Formula & Case & Theory & Remark & Initial-state In 1s core-level binding energy shift relative to the In average in the defect-free film [eV] & Initial-state contribution to the In 1s binding energy shift, referenced to the same atom with no defect present [eV] \\
\hline
a-InGaZnO₄ model prepared by cooling at 270 K/ps & In atom (bonded to 5 O; 3.04 Å from the defect) at an O vacancy (charge 0; the missing O was bonded to 1 In, 1 Ga and 1 Zn; nearest metals Ga at 1.6 Å, In at 2.4 Å, Zn at 2.5 Å, Zn at 2.8 Å and In at 3.0 Å) & r2SCAN & not checked against measurements; a learned potential made the glass; it may ionize in a larger cell; with the core hole its sign may differ & 0.08 & 0.10 \\